Within r2SCAN with semicore states, an In atom (bonded to 4 O at 2.04 to 2.15 Å) in a-InGaZnO (In:Ga:Zn = 4:2:3) (defect-free, melt-quenched sample 4) (remark: such values missed their lab check, which had only other elements; a learned potential made the glass) is found to have a ¹¹⁵In NQCC (C_Q) of -230 MHz.
Within transition-state theory on rev-vdW-DF2//r2SCAN+rVV10, the reaction O-H* + HfCl4 → O-HfCl3* + HCl at a full inhibitor layer of (dimethylamino)trimethylsilane (bound by SiMe3(NMe2) + H* → SiC3H9* + C2H7N; 3.4 per nm²) on amorphous InGaZnO4 with 6.9 OH per nm² (1.16 nm² cell, gas at 10 Pa) (remark: not checked against measurements; from a constrained structure, not a true saddle; one patch of a glass that a learned potential made; the slab has a lower form; the true top may be higher; with estimated vibrations) is found to have an Arrhenius E_a of the reaction from the adsorbed state at 250 °C of 1.63 eV, a log10 k_fwd (k_fwd in s⁻¹, adsorbed reactant) at 250 °C of -5.2 and a log10 of the reaction probability per surface collision at 250 °C of -19.6.
Within rev-vdW-DF2, an ordered monolayer of the phosphonic acid C12H11O3P (R-PO(OH)2 → RPO3H* + H*, R = biphenyl-4-yl, H* on a surface anion) on bare monoclinic HfO2(001) (2.53 molecules per nm², 2 per cell) (remark: this kind of calculation missed its lab check; such tilts were far too large; protons moved, so the layer isn't quite the equation's product; includes a rearrangement of the surface) is found to have a mean tilt angle θ of the tails relative to the surface normal of 57.5 degrees.
an isolated pair of neutral F and Te atoms (lowest electronic state found, relative to the separate atoms) was studied in scalar-relativistic MP2 (remark: not checked against measurements), where its interaction potential at an internuclear distance of 1.1 Å equals 43.12 eV, its interaction potential at an internuclear distance of 1.2 Å equals 23.66 eV, its interaction potential at an internuclear distance of 1.3 Å equals 11.85 eV, its interaction potential at an internuclear distance of 1.4 Å equals 4.792 eV, its interaction potential at an internuclear distance of 1.5 Å equals 0.642 eV and its interaction potential at an internuclear distance of 1.6 Å equals -1.718 eV.
An In atom (neighbours O at 2.19, 2.21, 2.21, 2.22 and 2.23 Å; H at 1.78 Å; nearest metal In at 3.11 Å; 1.78 Å from the defect) at an O vacancy holding one H (charge -1; as H on metal; the missing O was bonded to 3 In and 1 Ga; nearest metals Ga at 1.3 Å, In at 1.7 Å, In at 2.6 Å, In at 2.6 Å and In at 3.7 Å) in amorphous In-Ga mixed oxide with a molar In-to-Ga ratio of 3:1 was studied in LAK on r2SCAN geometries (remark: such values missed their lab check, which had only other elements; a learned potential made the glass; metals trap two of the electrons, and in HSE06 such forms are almost never as stable as charge +1), where its ¹¹⁵In NQCC (C_Q) equals -265 MHz and its EFG tensor asymmetry equals 0.34.
An O atom (bonded to 2 In, 1 Ga and 1 Zn; 2.19 Å from the defect) at interstitial H (charge +1; as a hydroxyl; nearest metals Zn at 2.3 Å, In at 2.4 Å, In at 2.5 Å, Zn at 2.6 Å and In at 3.0 Å) in a-InGaZnO (In:Ga:Zn = 5:1:6) was studied in HSE06 on r2SCAN geometries (remark: such values missed their lab check; a learned potential made the glass), where its ¹⁷O quadrupole coupling constant (C_Q) equals -2.79 MHz.
Within rev-vdW-DF2, the band of the rock of NH2 bonded to Si (4 modes per cell) at the reacting site before the step N-H* + SiMe3(NMe2) → N-SiMe2(NMe2)* + CH4 on β-Si3N4(0001) functionalized with NH2 at 6.0/nm² and NH at 6.0/nm² (1.5 nm² per periodic cell) (remark: such values missed their lab check in r2SCAN+rVV10) is found to have an intensity-weighted centroid of the harmonic frequencies of 860 cm⁻¹.
the elementary step Ni(PF3)* + * → Ni* + PF3* on NiSi(111) (Ni/Si termination) was studied in RPBE//rev-vdW-DF2, where its E_TS − E_IS, with the adsorbed reactant as initial state equals 1.04 eV.
An In atom (bonded to 5 O; 3.37 Å from the defect) at interstitial H (charge -1; as H on metal; nearest metals In at 1.8 Å, In at 2.2 Å, In at 2.8 Å, In at 3.4 Å and In at 3.5 Å) in amorphous-phase In2O3 was studied in DFT (r2SCAN) (remark: such values missed their lab check, which had only other elements; a learned potential made the glass; usually not the lowest form at this charge), where its ¹¹⁵In NQCC (C_Q) equals 329 MHz and its EFG tensor asymmetry equals 0.65.
Within harmonic transition-state theory on RPBE//rev-vdW-DF2, splitting of CH2C(C)C(CHC)CHCHCC* into co-products CCHCCHCHCC* and CH2CC* on the (10-11) face of ruthenium is found to have a log10 k_f(200 °C) in s⁻¹ of 3.1, a log10 k_f(300 °C) in s⁻¹ of 4.7, a log10 k_f(400 °C) in s⁻¹ of 5.8 and a log10 of the reverse rate constant in s⁻¹ at 300 °C, per site at unit coverages of 0.6.
Within HSE06//r2SCAN+rVV10, bare Ge(100), with buckled dimers (p(2×2)) (remark: a thin slab's edges, which may be those of its other face) is found to have a valence band maximum relative to vacuum of -5.05 eV and an E_C relative to E_vac of -4.41 eV.
Within ωB97M-V//PBE0-D3(BJ), the gas-phase reaction Mg(NEtMe)2 → MgH(NEtMe) + MeN=CHMe (remark: not checked against measurements; the saddle lies below the separated products) is found to have a ΔH‡ (298 K), one step of 118.9 kJ/mol, a Gibbs free energy of activation at 298 K and 1 bar (one step) of 119 kJ/mol, a Gibbs free energy of activation at 500 K and 1 bar (one step) of 118 kJ/mol and a Gibbs free energy of activation at 700 K and 1 bar (one step) of 117 kJ/mol.
gaseous RhHF2 (name: difluorohydridorhodium) was studied in binary-encounter-Bethe (BEB) theory on Hartree-Fock orbitals with an ωB97M-V threshold (remark: not checked against measurements; Hartree-Fock's electronic state may differ from DFT's), where its total electron impact ionisation cross-section at 100 eV equals 6.52 Å², its total electron impact ionisation cross-section at 200 eV equals 5.94 Å², its total electron impact ionisation cross-section at 500 eV equals 3.91 Å² and its total electron impact ionisation cross-section at 1000 eV equals 2.49 Å².
Mn incorporated on the Si sublattice in cobalt monosilicide (P213) was studied in PBEsol + defect scattering theory (remark: not checked against measurements; only the initial slope, as a whole at.% may add far less; the functionals differ widely), where its Δρ_0/c in the dilute limit equals 239 μΩ cm per at.%.
The band of the N-H stretch of weakly hydrogen-bonded NH bonded to three Al (6 modes per cell) on AlN(10-10), with one F on each top Al and one H on each top N (0.9 nm² per periodic cell) was studied in r2SCAN+rVV10, where its harmonic wavenumber of the lowest mode in the band equals 3355 cm⁻¹ and its harmonic vibrational frequency of the band's highest mode equals 3361 cm⁻¹.
Within rev-vdW-DF2, RhH(PF3)(ads) on RhAl(110) with Al/Rh termination is found to have a minimum adsorbate–surface Rh–Al distance of 2.39 Å, a nearest-neighbour distance from adsorbate Rh to surface Rh of 2.79 Å, a minimum adsorbate–surface H–Rh distance of 1.71 Å, an intramolecular Rh–P bond length of the adsorbed species of 2.17 Å, an intramolecular F–P bond length of the adsorbed species of 1.59 Å and an intramolecular Rh–H bond length of the adsorbed species of 1.83 Å.
Ga on Al's site in YAG (Y3Al5O12) (Ia-3d) (on the 24d site with 4 O neighbours at a mean 1.77 Å) was studied in DFT (r2SCAN) (remark: this charge state isn't settled), where its r_min(Ga–O), charge state q = +1 equals 1.82 Å and its Δr(Ga) from the lattice site, q = +1 equals 0.08 Å.
SnCl3⁺ formation from gas-phase SnFCl3 (e⁻ + SnFCl3 → SnCl3⁺ + F + 2e⁻) was studied in r2SCAN-D4//ωB97X-D3(BJ) (remark: not checked against measurements), where its E_th (thermochemical, 0 K) equals 13.30 eV.
an isolated system of one neutral lithium atom and one neutral cobalt atom (lowest electronic state found, unrestricted calculation) was studied in scalar-relativistic r2SCAN, where its N_α − N_β at R = 0.07 Å equals 0.00, its N_α − N_β at R = 0.1 Å equals 0.00, its N_α − N_β at R = 0.125 Å equals 0.00, its N_α − N_β at R = 0.15 Å equals 0.00, its N_α − N_β at R = 0.2 Å equals 0.00 and its N_α − N_β at R = 0.25 Å equals 0.00.
The etch step (*Si)2(*SiCl)GeCl + Cl2(g) → (*Si)2GeCl2 + *SiCl2 (Cl2 breaking the Ge-Si dimer bond) on Si0.5Ge0.5(100)-(2×1), with one Cl on each dimer atom (at a site where one Ge atom starts bonded to Cl at 2.16, Si at 2.40, Si at 2.41, Si at 2.46 Å, 1.22 nm² cell) was studied in HSE06-D3(BJ)//r2SCAN+rVV10 with a ωB97M-V cluster correction (remark: r2SCAN+rVV10 missed its lab check on barriers; a lower path may exist; one random arrangement of the alloy), where its forward activation barrier starting from the adsorbed reactant equals 1.92 eV, its relative energy of the transition state, with the separated reactants as zero equals 1.74 eV, its E_a,rev equals 3.44 eV and its overall barrier (largest rise from any state to a later one) equals 1.92 eV.
Within DFT (r2SCAN), an O atom (bonded to 3 In and 1 Zn; to 2 In and 1 Zn without the defect; 3.03 Å from the defect) at interstitial H (charge -1; as a hydroxyl; nearest metals In at 2.6 Å, In at 2.6 Å, Zn at 2.7 Å, In at 2.7 Å and In at 2.9 Å) in amorphous In-Zn mixed oxide with a molar In-to-Zn ratio of 1:1 (remark: not checked against measurements; a learned potential made the glass; it may ionize in a larger cell; metals trap two of the electrons, and in HSE06 such forms are almost never as stable as charge +1; without the cell's charged background, about 0.2 eV higher per unit of positive charge; with the core hole its sign may differ) is found to have an O 1s BE shift (initial state only) vs. mean O BE of the defect-free film of 0.23 eV and an initial-state contribution to the O 1s binding energy shift, referenced to the same atom with no defect present of -0.07 eV.
Within r2SCAN+rVV10, wurtzite Al0.67Sc0.33N co-doped with Si on 2.08% of cation sites and C on 2.08% of anion sites (cell and ions relaxed to zero stress, single Al31Sc16SiCN47 SQS cell) is found to have a volumetric mass density of 3.392 g/cm³, an effective polar phonon frequency normal to the c axis of 616 cm⁻¹ and a c-axis effective polar phonon wavenumber of 486 cm⁻¹.
electron-attachment-induced CF3 loss from gas-phase Si(CF3)F2 giving SiF2⁻ was studied in ωB97M-V//ωB97X-D3(BJ) (remark: not checked against measurements), where its E_th (thermochemical, 0 K) equals 1.09 eV.
Within B3LYP-D4/C-PCM, the second intermediate in the aqueous cleavage of the Si-O bond of Si(OH)2F-OSiH3 (a cluster model of SiO2) by acid hydrolysis with H3O⁺ (2 further explicit waters, etchant at 1 mol/L, associative path; at this point: adduct) is found to have a Si–O distance to the leaving group of 1.913 Å.